Computed values

HSE06 on r²SCAN+rVV10 geometries predicts that In-doped polar orthorhombic ZrO$_2$ (Pca2₁) with In on 12.5% of cation sites and charge-compensating vacancies on 3.12% of O sites (fully relaxed at zero stress, one Zr$_{28}$In$_4$O$_{62}$ special quasirandom structure, uniform switching path that exchanges the polar and spacer layers) (remark: not checked against measurements) has an energy barrier to polarisation reversal, ΔE$_b$ of 41.0 meV per formula unit.
HSE06 on r²SCAN+rVV10 geometries gives wurtzite Al$_{0.75}$Sc$_{0.25}$N alloyed with La at 16.7% of the cation sites ((0001) epitaxial film, +3% biaxial strain, alloy modeled by one Al$_{28}$Sc$_{12}$La$_8$N$_{48}$ SQS, polarization reversal of 48 formula units along the lowest path found without constraints) (remark: not checked against measurements) an energy barrier to polarisation reversal, ΔE$_b$ of 19.2 meV per formula unit.
DFT (PBEsol) gives wurtzite GaN alloyed with Sc at 25% of the cation sites ((0001) film, 0% biaxial strain, Ga$_{36}$Sc$_{12}$N$_{48}$ SQS cell, homogeneous polarization switching via the h-BN-like structure) (remark: not checked against measurements) an energy barrier to polarisation reversal, ΔE$_b$ of 362.9 meV per formula unit and a ΔE between final and initial polarization states, E$_{final}$ − E$_{initial}$, with dopants kept on their original sites of 1.7 meV per formula unit.
DFT (PBEsol) gives wurtzite AlN with Mg on 4.17% of the cation sites and Ta on 2.08% of the cation sites (stress-free, one quasi-random Al45Mg2TaN48 cell, lowest unconstrained path found for polarization reversal in 48 formula units) (remark: not checked against measurements) an energy barrier to polarisation reversal, ΔE$_b$ of 85.8 meV per formula unit.